[DFT-PBEsol] trigonal Ba3Al4O9 (P-31c): density = 4.05 g/cc, energy relative to the most stable decomposition products = 138 meV atom⁻¹
[r²SCAN with independent particles and HSE06's gap, at long wavelengths] trigonal Ga8Ge2As8H9Cl8F (P3m1): Δn(ω→0) in the IPA = 0.447, zero-frequency IPA refractive index n(0) = 2.34
[r²SCAN+rVV10] monoclinic In2Se5 (C2): net spin moment = 0.00 μ_B/atom
[DFT-r2SCAN] HfIr3H (P4/mmm): density = 19.78 g/cc, energy relative to the most stable decomposition products = 83 meV atom⁻¹, E_coh per atom = 6.61 eV per atom, electronic density of states at the Fermi level N(EF) = 0.26 per eV per atom
[DFT-r2SCAN] Re3H (R-3c): density = 20.30 g/cc, energy relative to the most stable decomposition products = 25 meV atom⁻¹, E_coh per atom = 6.22 eV per atom, electronic density of states at the Fermi level N(EF) = 0.42 per eV per atom
[DFT-r2SCAN] AlSnO2(BO3) (Cmc21): net spin moment = 0.00 μ_B/atom
[DFT-r2SCAN] hexagonal YMnCo4 (P63mc), (11-20) slab: surface energy = 1.82 J m-2
[r²SCAN+U] tapiolite FeTa2O6 (remark: without LO-TO splitting): highest Γ-point phonon frequency = 890 cm-1
[r²SCAN+U] rhombohedral CsTaW6SbO24(NO2) (R3): net spin moment = 0.00 μ_B/atom
[r²SCAN, for the best-conducting or the mean polarisation] cubic Ba3Bi4O12 (Im-3m): first plasmon energy Ep (best-conducting or mean polarisation) = 1.65 eV
[DFT-HSE06] tetragonal Ag2ZnO2 (P41212): computed minimum direct energy gap = 1.31 eV
[G₀W₀@r²SCAN (with r²SCAN's spin-orbit coupling added)] inverse spinel Mg2SnO4 (Imma): computed Eg^dir (G0W0+SOC) = 5.49 eV, computed direct QP gap minus fundamental QP gap (G_0W_0, SOC included) = 0.00 eV